Computed values

RbMgTlF4 (space group I4mm) (+2.4% biaxial strain in the (001) plane, other dimensions held) was studied in GGA-PBEsol, where its energy relative to the unstrained cell equals 6.222 meV/atom and its mean in-plane stress, positive in tension equals 2.383 GPa. Ir3Zn (space group I4/mmm) was studied in PET-OMat-S (machine-learned potential) (remark: without LO-TO splitting), where its highest zone-center phonon equals 214 cm⁻¹. PdInAu2Sn2 (space group R3m) was studied in HSE, where its formation energy equals -0.22 eV per atom. Within r²SCAN+rVV10, NiNbAl2 (space group P4/mmm) is found to have a calculated band gap of 0.00 eV.